DFT results

DFT-PBEsol predicts that Mn2NiPd9Ga2 (Cmmm, #65) (middle impurity pair) (remark: doubtful) has a total spin moment m_s of the cell of 16.85 μB and a pair association energy (negative favors association) of -0.095 eV.

DFT (LDA) predicts that a 2D slab of SiSSe (P21/c, #14) (2-layer slab) has an EA of 3.39 eV.

DFT-r2SCAN gives Bi substituting for Sb (site 4 of 4) in Ga5AlAs2Sb4 (Pmm2) (1 in 8) a substitution energy of 0.57 eV.

DFT-PBEsol predicts that a (101)-oriented IrIn2 surface (I4/mcm, #140) (slab thickness = 10.7 Å) has an electronic density of states near the Fermi level (within about 0.2 eV) of 0.424 states/eV per atom.